{"formula": "Cu1 P2 Sn1", "sg": "No. 122", "xc": "DFT-PBE", "density of states N(E) averaged over approximately EF ± 0.2 eV [states/eV per atom]": 0.520}